Simulation summary

optB88-vdW predicts that Y2RhSn in P2_1/m has a D(E) averaged from about 0.2 eV below to about 0.2 eV above E_F of 0.509 states/eV per atom.
OFR2 predicts that NbMo2S2Se4 in Cm has a D(E) averaged from about 0.2 eV below to about 0.2 eV above E_F of 0.396 states/eV per atom.
GGA-PBEsol gives the (110) surface of PuIn in P4/mmm (8.8 Å film) a D(E) averaged from about 0.2 eV below to about 0.2 eV above E_F of 3.472 states/eV per atom, a spin polarization near the Fermi level of 81.95 % and a largest on-site spin moment of 5.237 Bohr magnetons.
GGA-PBEsol gives the (100) surface of BaCu2GaS4 in I-42m (6.3 Å film) a D(E) averaged from about 0.2 eV below to about 0.2 eV above E_F of 0.771 states/eV per atom.
LDA gives the (110) surface of Y5Bi4Te in I4/m (13.9 Å thick) a D(E) averaged from about 0.2 eV below to about 0.2 eV above E_F of 0.264 states/eV per atom.
r²SCAN gives the (110) surface of CoPt3 in Pmmm (6.6 Å film) a D(E) averaged from about 0.2 eV below to about 0.2 eV above E_F of 0.997 states/eV per atom and a largest on-site spin moment of 2.309 Bohr magnetons.
AM05 gives the (100) surface of BaPdSi3 in I4mm (8.7 Å film) (remark: doubtful) a D(E) averaged from about 0.2 eV below to about 0.2 eV above E_F of 0.370 states/eV per atom.
HSE gives the (10-10) surface of Mg3Y3IrZn2 in P-62m (6.2 Å film) a D(E) averaged from about 0.2 eV below to about 0.2 eV above E_F of 0.786 states/eV per atom.
r²SCAN predicts that the (100) surface of TlFeS2 in C2/m (15.1 Å thick) (remark: not the ground state; doubtful) has a D(E) averaged from about 0.2 eV below to about 0.2 eV above E_F of 0.723 states/eV per atom.
LDA+SOC gives the (11-20) surface of Li2UN2 in P-3m1 (8.6 Å thick) a D(E) averaged from about 0.2 eV below to about 0.2 eV above E_F of 1.137 states/eV per atom, a largest on-site spin moment of 1.170 Bohr magnetons and a maximum absolute local orbital moment of 1.376 Bohr magnetons.
HSEsol predicts that a (100) film of IrCuZnGa (about 10 Å thick, with Li for the outermost Cu) (remark: doubtful) has a D(E) averaged from about 0.2 eV below to about 0.2 eV above E_F of 0.258 states/eV per atom.
HISS predicts that the (010) surface of HfZrGe2 in Pmc2_1 (10.7 Å thick) has a D(E) averaged from about 0.2 eV below to about 0.2 eV above E_F of 0.486 states/eV per atom.